Computed values

SCl2 in P212121 / r2SCAN+rVV10 shifted to the HSE06 gap / long-wavelength refractive index: 2.02 / electronic dielectric constant: 4.07 / real refractive index (589 nm): 2.12 / optical anisotropy Δn in the long-wavelength limit: 0.357 / refractive-index anisotropy at 589 nm: 0.424 / Abbe no.: 12
SrGe2As2 in No. 166 / r2SCAN+rVV10 / strontium electric field gradient (Vzz): -0.96 ×10²¹ V/m² / EFG asymmetry parameter η at the Sr site: 0.00 / magnitude of the Sr quadrupole coupling constant: 7.05 MHz / frequency of the uppermost Sr NQR line: 1.18 MHz / germanium electric field gradient (Vzz): -3.32 ×10²¹ V/m² / EFG asymmetry parameter η at the Ge site: 0.00
calcium carbide (CaC2) in No. 12 / DFT-r2SCAN / electron density-of-states effective mass: 0.57 mₑ / conduction-band effective DOS at 300 K: 1.1e+19 cm⁻³ / energy of the next conduction band above the lowest one: 4.50 eV / hole effective mass mh*: 2.7 mₑ / valence-band density-of-states effective mass: 4.1 mₑ / VB effective density of states at 300 K: 2.1e+20 cm⁻³
SnPb2As2S6 in No. 147 / r2SCAN+rVV10 / me* in the ab plane: 0.75 mₑ / electron effective mass me* along the c direction: 0.76 mₑ
PuTlO3 in No. 227 / r2SCAN+U / calculated energy gap: 0.59 eV
Co2PaUO8 in I-4m2 / DFT-HSE06 / largest unsigned sphere-projected magnetic moment among cobalt sites: 2.92 Bohr magnetons / largest unsigned sphere-projected magnetic moment among oxygen sites: 0.16 Bohr magnetons / largest unsigned sphere-projected magnetic moment among uranium sites: 0.11 Bohr magnetons
SnNiCa in No. 62 / DFT-r2SCAN / interband ε2 averaged over 800–2500 nm: 29
NaKSb2O4 in No. 5 / r2SCAN shifted to the HSE06 gap / nb(589 nm): 1.89 / refractive index at 589 nm in a direction 23° from the a axis: 1.99 / n(589 nm) at 14° from c: 2.06
SmLa3N4 in No. 13 / r2SCAN shifted to the HSE06 gap / refractive index at 589 nm in a direction 34° from the a axis: 2.65 / n(589 nm) at 54° from c: 2.70 / nb(589 nm): 2.71
RbV2O13I3 in No. 46 / DFT-r2SCAN / rubidium electric field gradient (Vzz): 3.68 ×10²¹ V/m² / EFG asymmetry parameter η at the Rb site: 0.01 / magnitude of the Rb quadrupole coupling constant: 11.9 MHz / frequency of the uppermost Rb NQR line: 5.94 MHz / vanadium electric field gradient (Vzz): 6.94 ×10²¹ V/m² / EFG asymmetry parameter η at the V site: 0.89
BaYCuTe3 in P21/m / r2SCAN + spin-orbit coupling / spin splitting ΔEVB: 0.00 meV / linear-in-k valence-band spin-splitting parameter: 0.00 eV Å / conduction-band spin splitting: 0.00 meV / conduction-band spin-splitting coefficient α: 0.00 eV Å
Al3PtFe2 in No. 123 / DFT-r2SCAN / formation energy per atom: -0.47 eV atom⁻¹
BiTl2KBr6 in No. 146 / r2SCAN+rVV10 / potassium electric field gradient (Vzz): 1.15 ×10²¹ V/m² / EFG asymmetry parameter η at the K site: 0.00 / magnitude of the K quadrupole coupling constant: 1.68 MHz / frequency of the uppermost K NQR line: 0.838 MHz / bismuth electric field gradient (Vzz): 0.42 ×10²¹ V/m² / EFG asymmetry parameter η at the Bi site: 0.00
LaCu10Ag in Pmmm / DFT-r2SCAN / CIE 1976 lightness: 81 / CIELAB a* (+ red, − green): 3 / b* value: 6 / C* (CIELAB color): 7
NbMn4Pt in F-43m / DFT-r2SCAN / formation energy per atom: -0.13 eV atom⁻¹
RhTaO4 in Cmmm / DFT-r2SCAN / mean Bader atomic volume of rhodium: 11.7 Å3 / mean Bader atomic volume of tantalum: 9.2 Å3 / mean Bader atomic volume of oxygen: 11.5 Å3